Simulation summary

At the r2SCAN-D4/SMD//B3LYP-D4 level, the oxidation of the Ge–Sn bond in the GeSn cluster model GeF3-SnH3 by HO2⁻ in water (extra explicit H2O: 3, etchant: 1 mol/L, reaction type: multistep oxidation) (remark: this method missed its lab check) shows a Gibbs energy of the fourth intermediate relative to the separated reactants (with the bond broken and nothing in its place, 25 °C) of -41.5 kJ/mol, a Gibbs energy of the fifth transition state relative to the separated reactants (Ge-O forms, O-O breaks and H transfer, 25 °C) of -22.1 kJ/mol and a relative free energy of the product complex (PC) at 25 °C, with the sum of the isolated reactants set to zero of -421.5 kJ mol⁻¹.